Calculated properties

polar orthorhombic (Pca21) HfO₂ with In on 6.25% of the cation sites and compensating vacancies on 1.56% of the O sites, (111) film, -2% biaxial strain, Hf₃₀In₂O₆₃ SQS cell, homogeneous polarization switching via the tetragonal phase
functional: r2SCAN+rVV10
remark: this method missed its lab check; the tetragonal structure is distorted; real films switch at far lower fields
intrinsic coercive field for forward switching, from the steepest slope of the energy path: 13.6 MV/cm
intrinsic switching field from the maximum slope of the energy path, backward: 10.9 MV/cm

polar orthorhombic (Pca21) HfO₂ with Sc on 12.5% of the cation sites and compensating vacancies on 3.12% of the O sites, (111) film, +2% biaxial strain, Hf₂₈Sc₄O₆₂ SQS cell, homogeneous polarization switching via the tetragonal phase
functional: r²SCAN
remark: the same calculation in r2SCAN+rVV10 missed its lab check; the tetragonal structure is distorted; real films switch at far lower fields
intrinsic coercive field for forward switching, from the steepest slope of the energy path: 13.7 MV/cm
intrinsic switching field from the maximum slope of the energy path, backward: 21.8 MV/cm

polar orthorhombic (Pca21) HfO₂ with Nd on 6.25% of the cation sites and compensating vacancies on 1.56% of the O sites, (111) film, -2% biaxial strain, Hf₃₀Nd₂O₆₃ SQS cell, homogeneous polarization switching via the tetragonal phase
functional: r2SCAN+rVV10
remark: this method missed its lab check; real films switch at far lower fields
intrinsic coercive field for forward switching, from the steepest slope of the energy path: 9.7 MV/cm
intrinsic switching field from the maximum slope of the energy path, backward: 8.2 MV/cm

polar orthorhombic (Pca21) Hf0.5Zr0.5O2 with Sr on 6.25% of the cation sites and Nb on 12.5% of the cation sites, stress-free, one quasi-random Hf13Zr13Nb4Sr2O64 cell, uniform polarization reversal with oxygen crossing the cation planes, through Pbcm
functional: r2SCAN+rVV10
remark: this method missed its lab check; real films switch at far lower fields
intrinsic coercive field for forward switching, from the steepest slope of the energy path: 13.4 MV/cm
intrinsic switching field from the maximum slope of the energy path, backward: 15.6 MV/cm

polar orthorhombic (Pca21) Hf₀.₅Zr₀.₅O₂ with Zn on 3.12% of the cation sites and compensating vacancies on 1.56% of the O sites, (111) film, -2% biaxial strain, Zr₁₆Hf₁₅ZnO₆₃ SQS cell, homogeneous polarization switching via Pbcm with O crossing the cation planes
functional: r²SCAN
remark: the same calculation in r2SCAN+rVV10 missed its lab check; real films switch at far lower fields
intrinsic coercive field for forward switching, from the steepest slope of the energy path: 15.5 MV/cm
intrinsic switching field from the maximum slope of the energy path, backward: 16.1 MV/cm

HfO₂:(Mg,Mo) in the polar Pca2₁ phase, on 3.12% and 3.12% of cation sites respectively, unstressed, one Hf₃₀MgMoO₆₄ SQS, uniform polarization inversion, SA-type oxygen displacement across the cation planes, Pbcm structure on the path
functional: LDA
remark: the same calculation in r2SCAN+rVV10 missed its lab check; real films switch at far lower fields
intrinsic coercive field for forward switching, from the steepest slope of the energy path: 19.2 MV/cm
intrinsic switching field from the maximum slope of the energy path, backward: 20.2 MV/cm

polar orthorhombic (Pca21) HfO2 with Eu on 6.25% of the cation sites and compensating vacancies on 1.56% of the O sites, stress-free, one quasi-random Hf30Eu2O63 cell, uniform polarization reversal with oxygen crossing the cation planes, through Pbcm
functional: r²SCAN
remark: the same calculation in r2SCAN+rVV10 missed its lab check; real films switch at far lower fields
intrinsic coercive field for forward switching, from the steepest slope of the energy path: 19.0 MV/cm
intrinsic switching field from the maximum slope of the energy path, backward: 18.9 MV/cm

cadmium-doped wurtzite ZnO (8.33% of cation sites), (0001) film, +1% biaxial strain, Zn₄₄Cd₄O₄₈ SQS cell, homogeneous polarization switching via the h-BN-like structure
functional: GGA-PBEsol
remark: the same calculation in r2SCAN+rVV10 missed its lab check; real films switch at far lower fields
intrinsic coercive field for forward switching, from the steepest slope of the energy path: 22.9 MV/cm
intrinsic switching field from the maximum slope of the energy path, backward: 22.9 MV/cm